Calculated properties

Calculations on neutral As on the P site in CaNi4AsP2 (P4/mmm, tetragonal) (32-site supercell, all Δμ = 0 relative to the elemental phases) with DFT (PBEsol) yield an E_form of 0.68 eV. With DFT (PBEsol), we obtain for Na substituting for Li in LiFeTi2O6 (R3, rhombohedral) (1 of 4 replaced) (remark: not the ground state) a cell spin magnetic moment of 20 Bohr magnetons and a largest atomic spin magnetic moment of 3.819 Bohr magnetons.